Computed values

When Cu at the Σ7 (321)[-111] symmetric tilt grain boundary in bcc Mo (most stable site, one solute atom per 0.93 nm²) is calculated with r²SCAN, the closest Cu-Mo separation at the solute atom is 2.51 Å, the atoms-in-molecules (AIM) charge of the Cu solute atom is -0.55 e and the atomic volume of the Cu solute (Voronoi) is 14.9 Å^3.